{"compound": "NaCoIO6", "space_group": "#149", "method": "DFT-r2SCAN", "magnitude of e²qQ/h at the Co site [MHz]": 152, "highest NQR transition frequency for Co [MHz]": 32.5, "iodine electric field gradient (Vzz) [×10²¹ V/m²]": 5.80, "asymmetry parameter of the electric field gradient at I": 0.45, "magnitude of e²qQ/h at the I site [MHz]": 96.4, "highest NQR transition frequency for I [MHz]": 27.9}